1. Rh2Al3(10-10) slab (P-3m1, No. 164), film 10.8 angstroms in thickness: DFT (r2SCAN) (remark: doubtful) electronic DOS in a window of about ±0.2 eV centered on the Fermi energy 0.448 states/eV per atom